DFT results

Ag2 Al1 Mg1 (Fm-3m) | r2SCAN | E_f: -0.2 eV/atom
Cu2 Ga1 Ru1 (P4/mmm) | r2SCAN | E_f: -0.1 eV/atom
K2HgNpS4 (P2/m) | r2SCAN+rVV10 | E_f: -1.3 eV/atom
Na2 Rb2 Te4 Th1 (C2/m) | r2SCAN+rVV10 | E_f: -1.3 eV/atom
Pt8 V2 W1 (C2/m) | r2SCAN | E_f: -0.4 eV/atom
Co2 Mo1 Rh1 (Cmcm) | r2SCAN | E_f: 0.0 eV/atom
B1 Mn1 Si1 (P21/m) | r2SCAN | E_f: -0.2 eV/atom
Cu15Au4Ge (P4/mmm) | r2SCAN | E_f: 0.0 eV/atom
C5H6FN3O3 (P21/m) | r2SCAN+rVV10 | E_f: -0.6 eV/atom
Br3 Cl1 K4 (Pm-3m) | r2SCAN+rVV10 | E_f: -2.0 eV/atom
Co5Ni3 (Cmmm) | r2SCAN | E_f: 0.0 eV/atom
C4H8Cl3NO (Cc) | r2SCAN+rVV10 | E_f: -0.3 eV/atom
Br1 K5 O2 (Cmcm) | r2SCAN+rVV10 | E_f: -1.3 eV/atom
Ge1 N1 Zr2 (P63/mmc) | r2SCAN | E_f: -1.3 eV/atom
Al1 Rh1 Y4 Zn2 (R-3m) | r2SCAN | E_f: -0.5 eV/atom
KBa4F10 (I4/m) | r2SCAN | E_f: -3.7 eV/atom